Calculated properties

compound & case & functional & remark & r$_{min}$(Co–N) measured from the solute [Å] & r$_{min}$(Co–Cu) measured from the solute [Å] & atoms-in-molecules (AIM) charge of the Co solute atom [e] & μ$_{Hirshfeld}$(Co solute) [μ_B] & Voronoi atomic volume of segregated Co [Å3] \\
\hline
cobalt segregated at the Cu(001)∥TiN(001) coincidence interface & lowest-energy site, one solute atom per 0.83 nm², 13:9 surface unit cell match, twist angle 33.7°, TiN strain 1.5% and 1.5% & r²SCAN & an idealized interface, with no sites tried inside the TiN & 1.94 & 2.42 & 0.20 & 1.68 & 12.6 \\